DFT results

At the r2SCAN level, Ga1 In1 Pt1 (F-43m) shows a net spin moment of 0.00 Bohr magnetons per atom.

At the r2SCAN+rVV10 level, Br8 Ca3 Cd1 (R-3m) shows a net spin moment of 0.00 Bohr magnetons per atom.

At the r2SCAN level, C1 Y3 Zn1 (Cmcm) shows a net spin moment of 0.16 Bohr magnetons per atom.

According to r2SCAN+rVV10, K3VS4 (potassium tetrathiovanadate(V)) (Pnma) has a net spin moment of 0.00 Bohr magnetons per atom.

At the PBEsol level, B2 Ba1 O6 Po1 (R-3) shows a net spin moment of 0.00 Bohr magnetons per atom.

According to r2SCAN, Ba2FeTaO6 (barium iron tantalate) (R-3m) has a net spin moment of 0.00 Bohr magnetons per atom.

At the r2SCAN+rVV10 level, H3 Na2 Rh1 (Immm) shows a net spin moment of 0.00 Bohr magnetons per atom.

At the r2SCAN+rVV10 level, Pt2 Ta1 (Immm) shows a net spin moment of 0.00 Bohr magnetons per atom.

According to r2SCAN, MgAu2Ga (Fm-3m) has a net spin moment of 0.00 Bohr magnetons per atom.

At the r2SCAN level, CeBeB (P-62m) shows a net spin moment of 0.00 Bohr magnetons per atom.

According to r2SCAN+rVV10, I1 In1 O4 (Cmcm) has a net spin moment of 0.00 Bohr magnetons per atom.

At the PBE level, Mo1 P1 Zr1 (P-62m) shows a net spin moment of 0.00 Bohr magnetons per atom.

At the PBE0 level, Ag1 I3 Pb2 Se1 (P3m1) shows a net spin moment of 0.00 Bohr magnetons per atom.

According to r2SCAN+rVV10, As1 Na2 Sb1 Se4 (C2) has a net spin moment of 0.00 Bohr magnetons per atom.

At the PBEsol level, B4 Th1 V1 (Pbam) (remark: the magnetic order is undecided) shows a net spin moment of 0.02 Bohr magnetons per atom.

At the PBEsol level, Ca1 Ir3 La1 Li1 (R3m) shows a net spin moment of 0.00 Bohr magnetons per atom.

At the r2SCAN+rVV10 level, ordered TlI0.5Br0.5 (R-3m) shows a net spin moment of 0.00 Bohr magnetons per atom.

According to r2SCAN, KLi2Pd2 (P4/nmm) has a net spin moment of 0.00 Bohr magnetons per atom.

At the r2SCAN+rVV10 level, Cs3HgBr5 (I4/mcm) shows a net spin moment of 0.00 Bohr magnetons per atom.

At the r2SCAN+D4 level, Sc2O2ICl (P4mm) shows a net spin moment of 0.00 Bohr magnetons per atom.

At the r2SCAN+rVV10 level, KH4ClF4 (P2) shows a net spin moment of 0.00 Bohr magnetons per atom.

At the r2SCAN+rVV10 level, Bi2 O3 S2 Th1 (P4/nmm) shows a net spin moment of 0.00 Bohr magnetons per atom.

At the r2SCAN+rVV10 level, cubic barium fluoride shows a net spin moment of 0.00 Bohr magnetons per atom.

At the PBEsol level, CsCl-type LuPd (Pm-3m) shows a net spin moment of 0.00 Bohr magnetons per atom.